Sn2Ga2Ca3SiO12 [I41/acd] | DFT (r2SCAN) | lattice thermal conductivity along the a axis at room temperature from the Boltzmann transport equation with r2SCAN: 5.43 W/(m K) | κph(300 K) parallel to b from the Peierls–Boltzmann equation at the r²SCAN level: 5.43 W/(m K) | lattice thermal conductivity along [001] at room temperature obtained by solving the BTE with r2SCAN force constants: 7.19 W/(m K) | MFP below which phonons contribute 50% of κ_lat at room temperature (r²SCAN, BTE): 55.2 nm | mean κ_lat at room temperature with no phonon–isotope scattering (r2SCAN phonon BTE): 6.07 W/(m K) | relative weight of four-phonon processes in the scattering of heat-conducting phonons at room temperature (r2SCAN Boltzmann transport): 4.4 %
MgCu2SiSe2S2 [C2] | DFT (r2SCAN) | lattice thermal conductivity along the a axis at room temperature from the Boltzmann transport equation with r2SCAN: 4.54 W/(m K) | κph(300 K) parallel to b from the Peierls–Boltzmann equation at the r²SCAN level: 4.50 W/(m K) | lattice thermal conductivity along [001] at room temperature obtained by solving the BTE with r2SCAN force constants: 4.76 W/(m K) | MFP below which phonons contribute 50% of κ_lat at room temperature (r²SCAN, BTE): 133.8 nm | mean κ_lat at room temperature with no phonon–isotope scattering (r2SCAN phonon BTE): 4.53 W/(m K) | relative weight of four-phonon processes in the scattering of heat-conducting phonons at room temperature (r2SCAN Boltzmann transport): 12.3 %
PbGaBa2N [P21/m] | r2SCAN+rVV10 (remark: without scattering by electrons; metallic, and in good metals electrons carry most of the heat; the lattice part leaves out scattering by electrons, so may be too high) | lattice thermal conductivity along the a axis at room temperature from the Boltzmann transport equation with r2SCAN: 1.46 W/(m K) | κph(300 K) parallel to b from the Peierls–Boltzmann equation at the r²SCAN level: 2.07 W/(m K) | lattice thermal conductivity along [001] at room temperature obtained by solving the BTE with r2SCAN force constants: 1.11 W/(m K) | mean κ_lat at room temperature with no phonon–isotope scattering (r2SCAN phonon BTE): 1.58 W/(m K) | lattice contribution to the thermal conductivity at room temperature, maximized over direction (Boltzmann equation, r2SCAN functional): 2.07 W/(m K)
Ag2InGaS4 [I-4] | r2SCAN+rVV10 | lattice thermal conductivity along the a axis at room temperature from the Boltzmann transport equation with r2SCAN: 0.72 W/(m K) | κph(300 K) parallel to b from the Peierls–Boltzmann equation at the r²SCAN level: 0.72 W/(m K) | lattice thermal conductivity along [001] at room temperature obtained by solving the BTE with r2SCAN force constants: 0.60 W/(m K) | MFP below which phonons contribute 50% of κ_lat at room temperature (r²SCAN, BTE): 5.6 nm | mean κ_lat at room temperature with no phonon–isotope scattering (r2SCAN phonon BTE): 0.68 W/(m K) | relative weight of four-phonon processes in the scattering of heat-conducting phonons at room temperature (r2SCAN Boltzmann transport): 37.4 %
cadmium pyroborate [P-1] | DFT (r2SCAN) | lattice thermal conductivity along the a axis at room temperature from the Boltzmann transport equation with r2SCAN: 2.77 W/(m K) | κph(300 K) parallel to b from the Peierls–Boltzmann equation at the r²SCAN level: 2.32 W/(m K) | lattice thermal conductivity along [001] at room temperature obtained by solving the BTE with r2SCAN force constants: 2.19 W/(m K) | MFP below which phonons contribute 50% of κ_lat at room temperature (r²SCAN, BTE): 16.1 nm | mean κ_lat at room temperature with no phonon–isotope scattering (r2SCAN phonon BTE): 2.45 W/(m K) | relative weight of four-phonon processes in the scattering of heat-conducting phonons at room temperature (r2SCAN Boltzmann transport): 21.0 %
Al3CaLiN4 [I41/a] | DFT (r2SCAN) | lattice thermal conductivity along the a axis at room temperature from the Boltzmann transport equation with r2SCAN: 3.66 W/(m K) | κph(300 K) parallel to b from the Peierls–Boltzmann equation at the r²SCAN level: 3.66 W/(m K) | lattice thermal conductivity along [001] at room temperature obtained by solving the BTE with r2SCAN force constants: 5.17 W/(m K) | MFP below which phonons contribute 50% of κ_lat at room temperature (r²SCAN, BTE): 14.9 nm | mean κ_lat at room temperature with no phonon–isotope scattering (r2SCAN phonon BTE): 4.21 W/(m K) | relative weight of four-phonon processes in the scattering of heat-conducting phonons at room temperature (r2SCAN Boltzmann transport): 12.3 %
Pb3CaSe4 [Cmmm] | r2SCAN+rVV10 | lattice thermal conductivity along the a axis at room temperature from the Boltzmann transport equation with r2SCAN: 1.60 W/(m K) | κph(300 K) parallel to b from the Peierls–Boltzmann equation at the r²SCAN level: 1.46 W/(m K) | lattice thermal conductivity along [001] at room temperature obtained by solving the BTE with r2SCAN force constants: 1.63 W/(m K) | MFP below which phonons contribute 50% of κ_lat at room temperature (r²SCAN, BTE): 15.3 nm | mean κ_lat at room temperature with no phonon–isotope scattering (r2SCAN phonon BTE): 1.57 W/(m K) | relative weight of four-phonon processes in the scattering of heat-conducting phonons at room temperature (r2SCAN Boltzmann transport): 12.5 %
ZrBa4O6 [R-3c] | DFT (r2SCAN) | lattice thermal conductivity along the a axis at room temperature from the Boltzmann transport equation with r2SCAN: 1.75 W/(m K) | κph(300 K) parallel to b from the Peierls–Boltzmann equation at the r²SCAN level: 1.75 W/(m K) | lattice thermal conductivity along [001] at room temperature obtained by solving the BTE with r2SCAN force constants: 2.67 W/(m K) | MFP below which phonons contribute 50% of κ_lat at room temperature (r²SCAN, BTE): 12.1 nm | mean κ_lat at room temperature with no phonon–isotope scattering (r2SCAN phonon BTE): 2.06 W/(m K) | relative weight of four-phonon processes in the scattering of heat-conducting phonons at room temperature (r2SCAN Boltzmann transport): 10.6 %
27R-carborundum [R3m] | DFT (r2SCAN) | lattice thermal conductivity along the a axis at room temperature from the Boltzmann transport equation with r2SCAN: 398.86 W/(m K) | κph(300 K) parallel to b from the Peierls–Boltzmann equation at the r²SCAN level: 398.86 W/(m K) | lattice thermal conductivity along [001] at room temperature obtained by solving the BTE with r2SCAN force constants: 302.85 W/(m K) | MFP below which phonons contribute 50% of κ_lat at room temperature (r²SCAN, BTE): 658.3 nm | mean κ_lat at room temperature with no phonon–isotope scattering (r2SCAN phonon BTE): 413.94 W/(m K) | relative weight of four-phonon processes in the scattering of heat-conducting phonons at room temperature (r2SCAN Boltzmann transport): 1.2 %; vs expt.: SiC (4H, P63mc): thermal conductivity = 345 W/(m K) (single crystal, along c, 300 K, semi-insulating); SiC (hexagonal α, P63mc): thermal conductivity = 490 W/(m K) (single crystal, in the basal plane, 298 K)
LaBS3 [Pna21] | DFT (r2SCAN) | lattice thermal conductivity along the a axis at room temperature from the Boltzmann transport equation with r2SCAN: 1.14 W/(m K) | κph(300 K) parallel to b from the Peierls–Boltzmann equation at the r²SCAN level: 1.62 W/(m K) | lattice thermal conductivity along [001] at room temperature obtained by solving the BTE with r2SCAN force constants: 2.15 W/(m K) | MFP below which phonons contribute 50% of κ_lat at room temperature (r²SCAN, BTE): 33.2 nm | mean κ_lat at room temperature with no phonon–isotope scattering (r2SCAN phonon BTE): 1.65 W/(m K) | relative weight of four-phonon processes in the scattering of heat-conducting phonons at room temperature (r2SCAN Boltzmann transport): 7.0 %
WLa6O12 [R-3] | DFT (r2SCAN) | lattice thermal conductivity along the a axis at room temperature from the Boltzmann transport equation with r2SCAN: 3.25 W/(m K) | κph(300 K) parallel to b from the Peierls–Boltzmann equation at the r²SCAN level: 3.25 W/(m K) | lattice thermal conductivity along [001] at room temperature obtained by solving the BTE with r2SCAN force constants: 3.99 W/(m K) | MFP below which phonons contribute 50% of κ_lat at room temperature (r²SCAN, BTE): 30.8 nm | mean κ_lat at room temperature with no phonon–isotope scattering (r2SCAN phonon BTE): 3.50 W/(m K) | relative weight of four-phonon processes in the scattering of heat-conducting phonons at room temperature (r2SCAN Boltzmann transport): 5.5 %
hexagonal tungsten silicide [P6222] | DFT (r2SCAN) | lattice thermal conductivity along the a axis at room temperature from the Boltzmann transport equation with r2SCAN: 12.61 W/(m K) | κph(300 K) parallel to b from the Peierls–Boltzmann equation at the r²SCAN level: 12.61 W/(m K) | lattice thermal conductivity along [001] at room temperature obtained by solving the BTE with r2SCAN force constants: 17.89 W/(m K) | MFP below which phonons contribute 50% of κ_lat at room temperature (r²SCAN, BTE): 72.6 nm | mean κ_lat at room temperature with no phonon–isotope scattering (r2SCAN phonon BTE): 14.61 W/(m K) | relative weight of four-phonon processes in the scattering of heat-conducting phonons at room temperature (r2SCAN Boltzmann transport): 1.8 %; vs expt.: WSi2 (tetragonal, I4/mmm): thermal conductivity = 0.48 W/(cm K)